initially bare Cu(111), then modified (added H: 9.1 per nm²), recoil ejection of Cu from the surface, kick along the outward normal to the Cu atom, which has 9 Cu-Cu and 2 Cu-H bonds to the surface and lies 0.93 Å below the highest atom, 0.66 nm² cell at 0 K, one trajectory after a recoil of 5.27 eV; r2SCAN molecular dynamics; rise of the Cu (at 132.79 fs): 3.52 Å; rise of the Cu (at 178.99 fs): 4.00 Å